DFT results

PBE gives a neutral Ag vacancy (next to 10 Ag and 2 Zn) in ZnAg3 (space group Cmmm) (32-atom cell) a density of states within about 0.4 eV of the Fermi level of 0.271 states/eV per atom.

PW91 predicts that substitutional Hg on the Al site in GaAlSb2 (space group Cm) (-1.5% (11-20) epitaxial strain, dopant fraction 1/8) (remark: doubtful: it includes the strain energy of another functional's geometry) has a substitution energy of 1.00 eV.

RPBE predicts that substitutional Bi on the Sn site (next to 3 Ge and 1 Sn) in Sn2SiGe3 (space group P3m1) (1 out of 12) (remark: doubtful: it includes the strain energy of another functional's geometry) has a substitution energy of 0.69 eV.

HSE06 gives a nanosheet of VSnS4 (space group C2/m) (1-layer) a net magnetic moment of 0.17 μB per atom.

vdW-DF-cx predicts that Sc3Al2InN6 (space group Cm) (remark: doubtful: it includes the strain energy of another functional's geometry) has a formation energy of -1.41 eV per atom.

PBEsol predicts that Ga5As4Sb (space group Imm2) has a formation energy of -0.26 eV per atom.

PBE predicts that Ga5AlN6 (space group R3) has a shear modulus (Hill average) of 106.5 GPa, a Young's modulus (Hill average) of 265.9 GPa, an elastic constant C11 of 331.0 GPa and an elastic constant C12 of 115.5 GPa.

HSE06@PBE gives CdHgZnTe3 (space group Imm2) a theoretical smallest direct gap of 0.845 eV.

r2SCAN predicts that the (11-20) facet of Si3C (space group P3m1) (slab thickness = 8.4 Å) has a theoretical band gap of 0.30 eV.

PBE predicts that substitutional Y on the Hf site in AgHf2Sb3 (space group P-4m2) (1 out of 8) has a density of states within about 0.4 eV of the Fermi level of 0.476 states/eV per atom.

PBEsol gives substitutional Co on the Cu site in Ni3Cu3Sn2 (space group P-6m2) (16.7% Co doping) a lattice constant a of 5.304 Å, a lattice constant c of 4.233 Å, a mean distance from the doped site to its 12 nearest neighbours of 2.624 Å and a change in volume per atom of -1.164 %.

r2SCAN gives MnFeSSe (space group Pmm2) (remark: doubtful: it includes the strain energy of another functional's geometry) a formation energy of -0.33 eV per atom.

PBE gives YAl4GaN6 (space group C2) a mean distance from Al to its 6 nearest neighbours of 2.103 Å.

PBE predicts that RuCuAl4 (space group R-3m) (remark: doubtful: it includes the strain energy of another functional's geometry) has a formation energy of -0.26 eV per atom.

PBE predicts that substitutional B on the C site in TaC (space group I4/mmm) (-1.6% (001) epitaxial strain, dopant fraction 1/16) has a density of states within about 0.4 eV of the Fermi level of 0.315 states/eV per atom.

r2SCAN predicts that P substituting for Se in MgCdSSe (space group Pmm2) (1 in 8) has a net spin moment of the cell of 1 μB and a largest spin moment on one atom of 0.332 μB.

LDA predicts that a nanosheet of Sb2Se2Te (space group R3m) (thickness of 3 layers) (remark: doubtful) has an ionization potential of 4.64 eV.

MACE-MPA-0 (machine-learned potential) predicts that neutral interstitial Ge in GeSi11 (space group P3m1) (48-site supercell, μ_Si at the Si-rich limit) has a formation energy of 2.99 eV.

LDA predicts that the (110) facet of K2Se3 (space group Cmc21) (slab thickness = 17.9 Å) has a surface energy of 0.30 J/m².

LDA gives Ta2VN3 (space group P-62m) (remark: doubtful: it includes the strain energy of another functional's geometry) a formation energy of -1.52 eV per atom.

PBE predicts that MgZnH4Se2O10 (space group P-1) has a mean distance from Zn to its 6 nearest neighbours of 2.144 Å.

PBEsol predicts that the (0001) surface of D019 WCo3 (space group P63/mmc) (6.1 Å film) has a density of states within about 0.2 eV of the Fermi level of 1.020 states/eV per atom, a spin polarisation near the Fermi level of -52.20 % and a largest spin moment on one atom of 0.739 μB.

PBE predicts that the (11-20) facet of rhombohedral Sb (space group R-3m) (slab thickness = 6.5 Å) has an electron affinity of 4.50 eV.

PBE gives S (space group Cmmm) a lattice constant a of 3.623 Å, a lattice constant b of 3.686 Å, a lattice constant c of 2.568 Å, a density of 3.104 g/cm³, a mean distance to the nearest neighbour of 2.568 Å and a shortest distance between two atoms of 2.568 Å. In experiments on S (S8 molecular solid, Fddd), the density is 2.07 g/cm³ (298 K).

PBEsol predicts that the (11-20) facet of Li2ClBr (space group P3m1) (slab thickness = 12.0 Å) has an electron affinity of 1.98 eV.

GW (G₀W₀@PBE) gives Tl2TiF6 (space group P-3m1) a theoretical band gap of 6.97 eV.

PBEsol gives body-centered cubic Nb a lattice constant a of 3.265 Å, a density of 8.863 g/cm³, a mean distance to the nearest neighbour of 2.828 Å and a shortest distance between two atoms of 2.828 Å. Measurements on Nb (Im-3m) find a = 3.3 Å (293 K, X-ray diffraction) and a density of 8.57 g/cm³ (bc cubic, 293 K).

PBE predicts that the neutral Ti vacancy in BeTiB (space group P-6m2) (24 atoms/cell) has a mean outward shift of the defect site's first shell of neighbours of -0.022 Å and a largest shift of a host atom of 0.174 Å.

PBE gives the (100) facet of Sc3Al2N5 (space group C2/m) (slab thickness = 13.3 Å) a theoretical band gap of 0.32 eV.

r2SCAN predicts that a nanosheet of Zr2Pt2SeS7 (remark: doubtful) has an electron affinity of 5.28 eV.

PBEsol gives BaSrZr2O6 (space group Pmm2) a density of 5.806 g/cm³, a mean distance to the nearest neighbour of 2.207 Å, a lattice constant a of 4.153 Å, a lattice constant b of 5.878 Å, a lattice constant c of 5.897 Å and a mean distance from Zr to its 6 nearest neighbours of 2.081 Å.

PET-OMAD-S (machine-learned potential) predicts that GaAlPSb (space group P3m1) has a formation energy of -0.19 eV per atom.